Simulation summary

crystal; symmetry; functional; remark; formation enthalpy [eV per atom]
cubic ordered NbCoSi0.75Ge0.25; P-43m, No. 215; r2SCAN meta-GGA; -; -0.61
La2AlSi; P21/m; TM; doubtful: it includes the strain energy of another functional's geometry; -0.62
Pt2SSe2Te; Cm; r2SCAN+rVV10; -; -0.42
ScMnRh2; Fm-3m; DFT (PBEsol); -; -0.55
tetragonal LaAg2Sn2; I4/mmm, No. 139; PET-OMAD-S (machine-learned potential); -; -0.46
rhombohedral CaCu2Si; R-3m, No. 166; PET-OMAD-S (machine-learned potential); -; -0.34
monoclinic ordered Bi4Se2.5S0.5; C2/m, No. 12; rev-vdW-DF2; -; -0.29
triclinic ordered Cu2GeSe0.5S2.5; P1, No. 1; r2SCAN+D3(BJ)-ATM; -; -0.43
Pb3SnSe2Te2; Cm; DFT (PBEsol); -; -0.42
Sc2LiAl2; P4/mbm; DFT (PBEsol); -; -0.24
orthorhombic Sc7Co2Se2; Imm2, No. 44; r2SCAN meta-GGA; -; -0.82
LaAuGa2; Cmcm; r2SCAN meta-GGA; -; -0.74